Calculated properties

K2HgZn2SiTe6 [C2/c], temperature: 300 by DFT (r2SCAN) -> κ_ph ∥ c (300 K, BTE, r2SCAN) 0.20 W/m·K
Dy2Ni2Pb [P4/mbm] by DFT (r2SCAN) -> r2SCAN resistivity of a square wire of width 8 nm at 300 K 22.1 μΩ·cm